At the r2SCAN+rVV10 level, the reaction SbH3(g) → SbH2* + H* (dissociative adsorption; SbH2 goes to the Ga atom and H to the As atom) at two bonded surface atoms (bare Ga and bare As) on clean GaAs (110) facet (cell cross-section 1.35 nm² parallel to the surface) shows a Sb-Ga distance at the transition state (a bond that the reaction forms) of 2.81 Å, a H-As distance at the transition state (a bond that the reaction forms) of 1.89 Å, a Sb-H distance at the transition state (a bond that the reaction breaks) of 2.22 Å and a lower bound on the transition state's imaginary frequency of 556 cm-1.